Calculated properties

At the HSE06 hybrid DFT level, N_i near the SiO2/Si3N4 interface (z = 5.9 Å into a-Si3N4 (z = 0 at interface 1), nearest bonded atoms 3 Si at q = +1 and 3 Si at q = -1) (remark: one site in one model; this method missed its lab check) shows a (0/-1) charge transition level above the a-Si3N4 VBM of 1.53 eV, a trap depth below the conduction band of amorphous Si3N4, 0/-1 transition of 2.91 eV, a (0/-1) charge transition level above the a-SiO2 VBM of 3.94 eV and a trap depth below the conduction band of amorphous SiO2, 0/-1 transition of 3.53 eV.